C8H8HoNO9 in P-1, no. 2 by r²SCAN+rVV10 => closest H–O contact distance 0.97 Å, closest N–H contact distance 1.05 Å, closest H–C contact distance 1.08 Å, closest C–O contact distance 1.23 Å, first-neighbor distance r(C–C) 1.39 Å, closest Ho–O contact distance 2.24 Å
Rb2NaNiCl6 in P-3m1 by r²SCAN+U+rVV10 => closest Ni–Cl contact distance 2.36 Å, closest Na–Cl contact distance 2.67 Å, closest Rb–Cl contact distance 3.40 Å
NpMg2CaO6 in R3, no. 146 by r2SCAN => closest Mg–O contact distance 2.04 Å, closest Np–O contact distance 2.06 Å, closest Ca–O contact distance 2.27 Å
AuRh2Mg5 in Pbam, no. 55 by r2SCAN => closest Mg–Au contact distance 2.67 Å, closest Mg–Rh contact distance 2.74 Å
VScO2Cl2 in Pmm2, no. 25 by r²SCAN+U+rVV10 => closest V–O contact distance 2.00 Å, closest Sc–O contact distance 2.02 Å, closest V–Cl contact distance 2.39 Å, closest Sc–Cl contact distance 2.49 Å
PdNi4La2Si3 in P-4m2, no. 115 by r2SCAN => closest Ni–Si contact distance 2.34 Å, closest Ni–Pd contact distance 2.48 Å, closest La–Ni contact distance 3.08 Å
Ba2Te2O5 in Pm, no. 6 by r2SCAN => closest Te–O contact distance 1.87 Å, closest Ba–O contact distance 2.74 Å
Ga4Cu4Hf3 in Immm, no. 71 by r2SCAN => closest Cu–Ga contact distance 2.40 Å, closest Hf–Ga contact distance 2.79 Å, closest Hf–Cu contact distance 2.87 Å
ZnPd9Cr2 in P4/mmm, no. 123 by r2SCAN => closest Cr–Pd contact distance 2.74 Å, first-neighbor distance r(Pd–Pd) 2.74 Å, closest Pd–Zn contact distance 2.74 Å
ordered Mg0.5Cd0.5I2 in R-3m, no. 166 by r²SCAN+rVV10 => closest Mg–I contact distance 2.93 Å, closest Cd–I contact distance 2.98 Å
PdY2CaO6 in P21/c, no. 14 by r2SCAN => closest Pd–O contact distance 1.99 Å, closest Ca–O contact distance 2.22 Å, closest Y–O contact distance 2.24 Å
RbPO2F2 in Pnma by r2SCAN => closest P–O contact distance 1.48 Å, closest P–F contact distance 1.58 Å, closest Rb–O contact distance 2.89 Å